Calculated properties

orthorhombic ZnErCsTe₃ (space group Cmcm, no. 63) / HSE06+D3 / density: 6.22 g/cm3 / E_hull (compound itself excluded from the hull): -22 meV per atom; vs experiment: density 5.916 g/cm³ (orthorhombic, 153 K, calculated from X-ray cell)
(310) half-Heusler BiPdPr surface / r²SCAN / γ_surf: 1.05 J m⁻²